formula  case  theory  remark  shortest O–Cu interatomic distance [Å]  q_Bader(O solute) [e]  V_Voronoi(O solute) [Å3]
O interstitial at the asymmetric Σ75 (3 -4 0)/(2 -11 10) grain boundary in fcc Cu (misorientation 52.2°)  site ranked 69 of 96 by stability with a machine-learned interatomic potential (1 = most stable), 1.04 solute atoms/nm²  r2SCAN meta-GGA  it moved off that site as it relaxed  1.95  -1.13  8.7